Mn2B in I4/mcm, +2% biaxial strain in the (100) plane / HSE (remark: without LO-TO splitting) / highest phonon wavenumber at q = 0 (without LO–TO splitting): 623 cm-1